{"formula": "SrZnO2", "sg": "No. 62", "case": "oxygen interstitial (O_i)", "xc": "r²SCAN with HSE06 band edges", "(0/2-) level relative to the valence band maximum [eV]": 2.47, "(0/2-) level's depth below the conduction band minimum [eV]": 1.38}
{"formula": "K3NbSe4", "sg": "No. 62", "case": "selenium-site fluorine (FSe), site 8d at 0.17 0.57 0.95", "xc": "r²SCAN+rVV10 with HSE06 band edges", "remark": "further charges may be stable", "ZPL position for hole capture by a center of charge 0 [eV]": 1.61, "structural relaxation energy after a defect of charge 0 captures a hole [eV]": 0.47, "avg. phonon energy (h⁺ capture at q = 0) [meV]": 29, "lower-bound estimate of the Huang–Rhys parameter S for hole trapping in charge state 0": 16.6, "classical energy barrier for hole capture by multiphonon emission at charge 0 [eV]": 0.68, "emission peak energy for radiative hole capture in charge state 0 [eV]": 1.14}